DFT results

crystal & symmetry & case & functional & remark & result \\
\hline
amorphous In-Ga oxide (In:Ga = 1:2) & - & In atom (with a share of the trapped electrons; neighbours O at 2.07, 2.13, 2.18 and 2.37 Å; nearest metal In at 2.88 Å; 2.19 Å from the defect) at an O vacancy holding one H (charge -1; as H on metal; the missing O was bonded to 4 In; nearest metals In at 2.0 Å, In at 2.1 Å, In at 2.2 Å, In at 2.8 Å and Ga at 3.3 Å) & HSE06 ΔSCF on r2SCAN geometries & not checked against measurements; a learned potential made the glass; metals trap two of the electrons, and in HSE06 such forms are almost never as stable as charge +1; without the cell's charged background, about 0.2 eV higher per unit of positive charge & XPS chemical shift ΔEb of the In 3d level relative to its mean in the defect-free film -0.46 eV \\
amorphous SiO2 with Si-bound CH3 groups at an areal density of 4.1 nm⁻² & - & reaction SiMe3(NMe2) → SiMe3* + NMe2* (opening one of the surface's Si-O bonds; SiMe3(NMe2) = (dimethylamino)trimethylsilane), simulation cell cross-section 1.45 nm² & rev-vdW-DF2//r2SCAN+rVV10 & not checked against measurements; may include the release of crowding strain; one patch of a glass that a learned potential made; the slab may have a lower form & final-state energy with products adsorbed, relative to reactants at infinite separation 0.89 eV \\
perovskite compound CaTiO3 & - & biaxially strained (001) film, ε = 0%, Pnma structure, pseudocubic axes apc ≤ bpc & LDA & the same calculation in PBEsol on the r2SCAN+rVV10 structure missed its lab check & ε∞ along a 6.30; ion-clamped dielectric constant along b 6.30; optical permittivity ε∞ along c 6.30 \\
Ru on W's site in amorphous Ru46W28N26 & - & mean over sites & RPBE on r2SCAN geometries & not checked against measurements; a learned potential made the glass; some hops end in hardly any well; only 2 sites gave a value; sites were chosen for an easy hop of the host's atom & energy barrier for hopping into an adjacent W vacancy 1.23 eV; difference in vacancy-mediated diffusion activation energy from W self-diffusion, taken as barrier difference less vacancy binding energy -0.02 eV \\
Ru & P6_3/mmc & freestanding 0.27 nm thick membrane with (11-20) surface orientation, made, 2 monolayers & r²SCAN & magnetic here, unlike the bulk, perhaps spuriously; functionals differ widely on its moments & N(EF) 1.06 states/(eV atom) \\
adsorbate-free Ag(111) surface & - & ordered monolayer of the thiol C10H5F17S (R-SH → RS* + ½ H2, R = 1H,1H,2H,2H-perfluorodecyl), grafting density 3.47 molecules/nm², 1 per simulation cell & BEEF-vdW on rev-vdW-DF2 geometries & not checked against measurements & work function of the bare surface 4.63 eV \\
CH3NC(CH3)NCH2* dissociation to CH3NC(CH3)NCH* + H* at the (111) surface of rhodium & - & - & optB88-vdW//rev-vdW-DF2 & the same calculation in rev-vdW-DF2 missed its lab check & transition-state energy relative to the adsorbed reactant 0.73 eV; Ea,app (from the gas-phase reactant) -2.26 eV \\
the reaction CH3C(N)CH2O* + O* → CH3C(N)CHO* + OH* on Cu(111) & - & - & harmonic transition-state theory on optB88-vdW//rev-vdW-DF2 & the same calculation in rev-vdW-DF2 missed its lab check on barriers & log₁₀(k1/s⁻¹), forward step, per site with θ = 1 for each adsorbed reactant, T = 200 °C 5.7; log₁₀(k1/s⁻¹), forward step, per site with θ = 1 for each adsorbed reactant, T = 300 °C 6.9; log₁₀(k1/s⁻¹), forward step, per site with θ = 1 for each adsorbed reactant, T = 400 °C 7.7; log10(k_rev/s⁻¹) at 300 °C, per site at unit coverages 2.9 \\
O diffusion along the coincidence interface of Rh(111) with Al-terminated α-Al2O3(0001) & - & coincidence-site match of 3:1 surface cells, θ = 30°, Al2O3 strain -2.2%, -2.2% & PBEsol & the same calculation in r2SCAN missed its lab check; an idealized interface; the cell's two interfaces act on each other across the thin layer & relative energy of substitutional O, referenced to the most stable O state there 0.04 eV; relative stability of the O interstitial (energy above the lowest-energy O state there) 0.00 eV \\
monoclinic ZrO2(001) on amorphous SiO2 & - & mean line of the regular O atoms inside the amorphous SiO2 in a stack & r2SCAN ΔSCF on HSE06 geometries & one small model of the interface; includes this model's interface dipole & O 1s binding energy shift with respect to the average peak position within the monoclinic ZrO2 2.08 eV \\
C & Fd-3m & Ag on C's site, neutral, 3 unpaired electrons & HSE06 & from a small supercell, whose images affect the defect strongly & on-site IFC of Ag (isotropic) 36.9 eV/Å² \\
amorphous In-Ga-Zn oxide (In:Ga:Zn = 1:3:6) & - & Zn atom (bonded to 3 O; to 4 O without the defect; 2.73 Å from the defect) at interstitial H (charge -1; as H on metal; nearest metals Zn at 1.6 Å, Zn at 1.7 Å, Zn at 2.7 Å, Zn at 3.0 Å and Zn at 3.0 Å) & HSE06 on r2SCAN geometries & such values missed their lab check; a learned potential made the glass; usually not the lowest form at this charge; the sign means little, as η is near 1 & nuclear quadrupole coupling constant C_Q of ⁶⁷Zn -42.7 MHz \\
polar Pca2₁ ZrO2 with cation-site fractions of 3.12% Ca and 6.25% Ta & - & fully relaxed, single Zr29Ta2CaO64 SQS & LDA & not checked against measurements & Hill average of the bulk modulus, KH 220 GPa; shear modulus G (VRH) 108 GPa \\
monoclinic HfO2(-111) fluorinated to 18.3 F atoms/nm² & - & C atom (bonded to 3 H and C) of intact adsorbed EtSH, 0.76 nm⁻² coverage & HSE06 ΔSCF on r2SCAN+rVV10 geometries & its lab check passed, but had no case like this; the surface is metastable, as it has a lower form; a bond of the surface opens & EB(C 1s) (adsorbate-free surface E_vac = 0, calibrated to one experimental line) 291.07 eV \\
gas-phase dissociative ionization e⁻ + Se(NH2)(NEtMe) → Se(NH2)⁺ + NEtMe + 2 e⁻ & - & - & CCSD(T)//ωB97X-D3(BJ) & not checked against measurements & thermochemical threshold at 0 K 10.50 eV \\
ZnInGaO4 & R3m & Mg-for-Zn substitution (MgZn), BTE-RTA at 300 K, ordered configuration, neutral defect density 1 × 10^20 cm^-3 & PBEsol (partly with r2SCAN force constants) + T-matrix and Boltzmann transport & the same calculation in r2SCAN missed its lab check; the real, disordered material conducts heat much less well & phonon frequency at 50% cumulative lattice thermal conductivity 1.6 THz; phonon mean free path at 50% cumulative thermal conductivity 220 nm \\
hexagonal wurtzite Al0.67Sc0.33N(0001) slab between the Ti-terminated (111) surfaces of two TiN electrodes shorted together & - & 8 cation planes thick, ordered alloy with zigzag chains of the rarer cation, at -1% biaxial strain, rock-salt TiN strained to fit the film, abrupt single-domain model, at the interface that the polarization points toward & r2SCAN+rVV10 & not checked against measurements; the electrode is strained by up to 6.5% & areal density of Sc(film)–Ti(electrode) contacts 25.8 per nm²; minimum distance between Sc in the film and Ti in the electrode 2.77 Å; mean contact distance between the film's scandium and the electrode's titanium atoms 3.67 Å; areal density of Al(film)–Ti(electrode) contacts 22.1 per nm²; minimum distance between Al in the film and Ti in the electrode 3.01 Å; mean contact distance between the film's aluminum and the electrode's titanium atoms 3.03 Å \\
Mo(NH2)(HF)F* on the Mo/N-terminated β-Mo2N(001) surface & - & - & rev-vdW-DF2 & this method missed its lab check & formation energy referenced to solid Mo and gas-phase HF, NH3 and H2 -2.18 eV \\
amorphous AlN & - & one H2O molecule, at one cell's lowest site, centred 2.11 Å from the nearest atom of the undisturbed glass, closest contact H to N 1.39 Å, at rest & r2SCAN+rVV10 & a learned potential made the glass; for the intact gas, which may also react with the glass & harmonic vibrational frequency of the guest's 7th highest mode with the glass atoms frozen 580 cm^-1; harmonic vibrational frequency of the guest's 8th highest mode with the glass atoms frozen 340 cm^-1; harmonic vibrational frequency of the guest's 9th highest mode with the glass atoms frozen 280 cm^-1 \\
prereaction complex for SiCl(CH3)3(g) + HOSiH2OSiH2OH(g) → Si(CH3)3(OSiH2OSiH2OH)(g) + HCl(g) & - & singlet; second reactant: a molecular model of a pair of neighbouring silanols; surface modeled: silica & PBE0-D3(BJ)//ωB97X-D3(BJ) & not checked against measurements & enthalpy at 298 K with respect to the infinitely separated reactants -31.0 kJ/mol \\
clean Si(001)-(2×1) surface & - & band of the P-H stretch of PH2 bonded to Ge (one mode per cell) at the reacting site after the step PH3(g) → PH2* + H* (at the two atoms of one dimer (bare Ge and bare Ge)), supercell cross-section 2.4 nm² & r2SCAN+rVV10 & the product may have lower forms & ω_harm 2339 cm^-1; fundamental frequency in the Morse oscillator model 2245 cm^-1; harmonic frequency with H replaced by D 1679 cm^-1 \\
sapphire (Al2O3) & - & defect pair of a Zn-for-Al substitution and a C-for-Al substitution (ZnAl–CAl), charge 0, C1 symmetry, local vibrational mode: the highest of 3 & r²SCAN & - & KE(defect C)/KE(mode) 0.74; squared amplitude of the normalised mass-weighted eigenvector on one O atom at a distance of 1.27 Å from the defect C 0.19; squared amplitude of the normalised mass-weighted eigenvector on one O atom at a distance of 1.30 Å from the defect C 0.04; angle between the c axis and the displacement of the defect C atom 87 deg \\
hawleyite (CdS) & - & N at an interstitial site (N_i) & DD-RSH-CAM & a lower state may be missing; this method missed its lab check on levels & ZPL for capture of a valence-band hole (initial charge state 0) 1.85 eV; reorganization energy for hole capture by the q = 0 defect 0.76 eV; average phonon energy for hole capture in charge state 0 62 meV; classical NMP hole-capture barrier (initial charge state 0) 0.39 eV; vertical emission energy for radiative hole capture by the 0 state 1.09 eV; full width at half maximum of the emission band at 300 K for hole capture at charge 0 0.56 eV \\
OsSi & Pm-3m & randomly placed Os vacancies, 6.1 per 100 lattice sites, or 12% of the Os sites, atoms at rest, averaged over directions & LDA + Kubo-Greenwood on PBEsol geometries & not checked against measurements; spin-orbit coupling, which is left out, would probably raise it & residual (zero-temperature) resistivity 33.5 μΩ cm; residual resistivity per unit defect concentration 5.5 μΩ cm per % of sites \\
fourth transition state in the aqueous oxidation of the In-P bond of In(OH)2(H2O)-PH2 (a cluster model of InP) by H2O2 & - & 3 further explicit waters, etchant at 1 mol/L, multistep oxidation; at this point: In-O forms & ωB97M-V/SMD//B3LYP-D4 & - & In–P(leaving group) Wiberg bond index 0.73; IAO atomic charge at the In centre 1.36 e; q_IAO(leaving P) 0.90 e; forming-bond In–O Wiberg index 0.08 \\
C15 CaPt2 & Fd-3m & r2SCAN structure & LAK + Boltzmann transport with a constant mean free path & the same calculation in r2SCAN missed its lab check; the mean Hall coefficient's sign depends on the scattering that is assumed & initial slope dρ_H/dB of the ordinary Hall resistivity at 295 K (negative if electron-like) -0.534 ×10⁻¹⁰ m³/C \\
amorphous 1:3:2 indium-gallium-zinc oxide & - & O atom (bonded to 2 Ga and 1 Zn; 3.54 Å from the defect) at interstitial H (charge +1; as a hydroxyl; nearest metals Ga at 2.5 Å, Zn at 2.6 Å, Zn at 2.6 Å, Zn at 2.7 Å and Zn at 2.7 Å) & r²SCAN & such values missed their lab check; a learned potential made the glass & ¹⁷O QCC (C_Q) 5.01 MHz; asymmetry ηQ of the quadrupole coupling tensor 0.47 \\
electron-induced dipolar dissociation of gaseous Ta(GeH3)Cl4 into Cl⁻ and Ta(GeH3)Cl3⁺ & - & - & r2SCAN-D4//ωB97X-D3(BJ) & not checked against measurements & thermochemical threshold at 0 K 7.42 eV \\
ZnEt2 adsorbed on fluorinated wurtzite ZnO(10-10), with 11.9 F per nm² & - & 0.50 intact molecules per nm² & r2SCAN+rVV10 in VASP & not checked against measurements; the surface is metastable, as it has a lower form; a bond of the surface opens & adsorption energy (negative if bound) -1.19 eV \\
4H-SiC & - & native Si interstitial (Si_i), M_tot = 0 μ_B at q = +4, M_tot = 1 μ_B at q = +3, metastable state at q = +4 & DD-r2SCAN & one charge is never the lowest (negative U); an unsure charge correction; such values missed their lab check & classical (Franck-Condon) emission energy for radiative electron capture at charge +4 3.00 eV; vertical photoionisation energy for hole release from charge state +4 0.50 eV \\
H_i near the a-Al2O3/a-InGaZnO4 interface & - & 5.2 Å from interface 2 in a-Al2O3, bonded to 1 O for q = +1 and to 1 Al for q = -1 & HSE06 & one site in one model; one charge is only metastable; this method missed its lab check & thermodynamic transition level ε(+1/0) relative to the valence band maximum of amorphous InGaZnO4 5.56 eV; EC − Et (+1/0, a-InGaZnO4) -2.94 eV; thermodynamic transition level ε(+1/0) relative to the valence band maximum of amorphous Al2O3 5.25 eV; EC − Et (+1/0, a-Al2O3) 0.19 eV; thermodynamic transition level ε(+1/-1) relative to the valence band maximum of amorphous InGaZnO4 3.74 eV; EC − Et (+1/-1, a-InGaZnO4) -1.12 eV \\
amorphous In-Ga-Zn oxide (In:Ga:Zn = 4:2:3) & - & O atom (bonded to 2 In, 1 Ga and 1 Zn; 3.77 Å from the defect) at interstitial H (charge +1; as a hydroxyl; nearest metals Zn at 2.4 Å, Zn at 2.5 Å, Ga at 2.6 Å, In at 2.7 Å and In at 2.8 Å) & LAK on r2SCAN geometries & such values missed their lab check; a learned potential made the glass & ¹⁷O QCC (C_Q) -3.01 MHz \\